We ran HSE on monoclinic GdYBr6 (space group C2) and found that its calculated Eg^dir is 4.72 eV.
When orthorhombic V12RhSi3 (space group Pmmm) is calculated with r²SCAN, the bulk modulus B is 214 GPa.
When triclinic RbNaNp2Br8 (space group P-1) is calculated with r2SCAN+rVV10, the size of the spin moment per neptunium atom with spin-orbit interaction included is 3.61 Bohr magnetons and the total spin moment M_spin with spin–orbit coupling (SOC) is 7.76 μB per formula unit.
We ran r²SCAN on monoclinic La2Y3Pd2 (space group C2/m) and found that its La 5d PDOS at EF (states/eV/La atom) is 1.18, its La 4f PDOS at EF (states/eV/La atom) is 0.10, its Y 4d PDOS at EF (states/eV/Y atom) is 0.82 and its Pd 4d PDOS at EF (states/eV/Pd atom) is 0.10.